Calculated properties

compound & space group & method & hole mass (harmonic mean over directions) [m_e] \\
\hline
C2 In1 Nb1 & P63mc & vdW-DF-C09 & 0.680 \\